monoclinic ordered Sc$_{0.125}$Al$_{0.875}$N (Cm, No. 8), Si$_\text{i}$, chemically ordered alloy by DFT-HSE06 (remark: a lower state may be missing; the guest may have taken a host atom's site; this method missed its lab check) => maximum stable charge state 4 e